compound  symmetry  functional  shear modulus (Hill average) [GPa]  Young's modulus (Hill average) [GPa]  Poisson's ratio (Hill average)  longitudinal speed of sound in a polycrystal [km/s]  transverse speed of sound in a polycrystal [km/s]  elastic Debye temperature [K]
Ta₂WSi₆ (tantalum tungsten silicide)  C222, No. 21  PET-MAD-S 1.6 (machine-learned potential)  145.1  342.1  0.179  6.251  3.909  533.5
AsCaMgPSr  Cmc2₁, No. 36  PET-OMAD-S (machine-learned potential)  31.32  76.02  0.214  4.996  3.015  340.0